Computed values

hexagonal cesium vanadium trichloride (No. 194) by DFT-HSE06 (remark: not the ground state) → a 7.360 Å, c-axis lattice parameter 6.263 Å, ρ_calc 3.280 g/cm³, avg. NN distance r_NN 2.737 Å, shortest interatomic distance 2.501 Å; vs lab value: a = 7.228, c = 6.03 Å (CsNiCl3 type)
InSb₂S₄F, Ge atom occupying a Sb lattice site (Ge_{Sb}) (5-fold site) in a sheet, 1 in 8 by DFT-HSE06 → a 3.834 Å, b lattice parameter 16.82 Å, out-of-plane distance between the outermost atoms 4.845 Å, average distance from the dopant site to its 5 nearest neighbors 2.591 Å, relative change in area per atom 0.530 %
orthorhombic Ti₆CuAl₅ (No. 65), Hf atom occupying a Ti lattice site (Hf_{Ti}) (next to 6 Al, 2 Cu and 4 Ti), 1 in 18 by DFT-r2SCAN → a 3.934 Å, b lattice parameter 11.79 Å, c-axis lattice parameter 8.200 Å, average distance from the dopant site to its 12 nearest neighbors 2.847 Å, per-atom volume change ΔV/V_0 1.003 %
Tl5Te3 (I4/mcm), Se substituting for Te (10-fold site), 1 in 12 by DFT-r2SCAN → a 9.067 Å, c-axis lattice parameter 12.68 Å, average distance from the dopant site to its 10 nearest neighbors 3.489 Å, per-atom volume change ΔV/V_0 -1.153 %
MgLaAgSi2 (I-4m2) by DFT-r2SCAN → a 4.312 Å, c-axis lattice parameter 10.98 Å
cubic MnNi₂Zn (No. 225) by DFT-r2SCAN → a 5.751 Å, ρ_calc 8.300 g/cm³, avg. NN distance r_NN 2.490 Å, shortest interatomic distance 2.490 Å
orthorhombic In₃GaAs₃Sb (No. 38) by DFT-r2SCAN → a 4.329 Å, b lattice parameter 8.635 Å, c-axis lattice parameter 12.23 Å
1T-vanadium diselenide, Sb atom occupying a vanadium lattice site (Sb_{V}), 1 in 9 by rVV10 → a 3.502 Å, c-axis lattice parameter 6.081 Å, average distance from the dopant site to its 6 nearest neighbors 2.699 Å, per-atom volume change ΔV/V_0 3.296 %
orthorhombic FeCo₅Al₆ (No. 65) by DFT-r2SCAN → a 3.994 Å, b lattice parameter 11.98 Å, c-axis lattice parameter 5.652 Å
In7P3AsSb3 (Cm) by DFT-r2SCAN → a 7.607 Å, b lattice parameter 4.392 Å, c-axis lattice parameter 25.32 Å
rhombohedral Sr₃Sc₄O₉ (No. 146), Pb atom occupying a Sc lattice site (Pb_{Sc}) (site 2 of 4), 1 in 8 by DFT-r2SCAN → a 5.730 Å, c-axis lattice parameter 23.83 Å, average distance from the dopant site to its 6 nearest neighbors 2.367 Å, per-atom volume change ΔV/V_0 3.088 %
monoclinic CuBiO₂ (No. 12) by DFT-HSE06 → a 11.54 Å, b lattice parameter 3.587 Å, c-axis lattice parameter 6.920 Å, ρ_calc 7.156 g/cm³, avg. NN distance r_NN 1.893 Å, lattice parameter β (conventional cell) 99.45 deg